First-principles data

Sc₃Ga₅O₁₂ (space group Ia-3d, cubic), gallium self-interstitial (Gaᵢ) by r²SCAN with HSE06 band edges (remark: further charges may be stable) -> (3+/+) transition level above the valence band 3.89 eV, (3+/+) transition level below the conduction band 1.56 eV
ordered Hf₀.₅Zr₀.₅O₂ (space group Pc, monoclinic), pair made of aluminum at the hafnium position and aluminum at the zirconium position (Al_Hf–Al_Zr), ordered mixed crystal by PBE0 (remark: the host may rearrange around Al_Hf–Al_Zr(0)) -> (0/2-) transition level above the valence band 1.88 eV
MnGa₃ (space group P4₂/mnm, tetragonal), (100) face, terminated by 2 Ga, with Mn beneath and, on the other side, Mn-terminated, with 2 Ga beneath by DFT-r2SCAN -> mean surface energy γ 1.20 J/m², average isotropic surface stress (positive = tensile) 0.9 N/m
CaMgP2O7 (space group P-1), interstitial Mg by r²SCAN with HSE06 band edges (remark: further charges may be stable) -> E_ZPL (hole capture, initial charge 0) 4.92 eV, reorganization energy for hole capture by the q = 0 defect 3.15 eV, PL peak position for radiative hole capture by the 0 charge state 1.76 eV, emission FWHM at 300 K for hole capture in charge state 0 1.10 eV
Sr₂Ga₂S₅ (space group Pbca, orthorhombic), (001) face, S-terminated, with Sr beneath by DFT-r2SCAN -> energy of the lowest unoccupied surface state below the CBM 0.20 eV, directionally averaged tensile surface stress 0.4 N/m
C₁₂H₂₄Br₂FeN₂₄O₆ (space group P-1, triclinic), (101) face, H-terminated, with HBr (out of HNBr), C, CH, 2 N (out of HN₂), 3 N (out of 4 N) and N beneath, from the bulk band edges by r²SCAN+rVV10 -> CBM depth below vacuum 4.41 eV
wurtzite BP, (11-20) face, BP-terminated, with BP beneath, from the bulk band edges by DFT-HSE06 -> CBM depth below vacuum 3.57 eV
C₁₂H₁₂Cu₂N₈ (space group P2₁/c, monoclinic) by r²SCAN+rVV10 -> repeat distance per layer in the bulk 2.89 Å, d_min (interlayer, atom to atom) 2.36 Å
W2CoB2 (space group Immm), (011) surface, ending in half a plane of Co over WB by DFT-r2SCAN -> outward relaxation of surface Co atoms relative to the slab center -0.16 Å
chalcopyrite CdGeAs2 (space group I-42d), (101) surface, ending in half a plane of As over Cd, from the bulk band edges by r²SCAN+rVV10 -> CBM depth below vacuum 4.43 eV
β-Si3N4 (space group P63/m), interstitial B by r²SCAN with HSE06 band edges (remark: further charges may be stable) -> number of unpaired electrons (q = +3) 0.00, number of unpaired electrons (q = +2) 1, number of unpaired electrons (q = +1) 0.00, number of unpaired electrons (q = 0) 1, number of unpaired electrons (q = -1) 0.00, number of unpaired electrons (q = -2) 1
CoSn(BO3)2 (space group R-3), (10-14) surface, ending in 2 O over CoSnB2O2 by r²SCAN+U -> position of filled surface states above the valence band edge 0.49 eV, energy of the lowest unoccupied surface state below the CBM 0.43 eV, directionally averaged tensile surface stress 1.9 N/m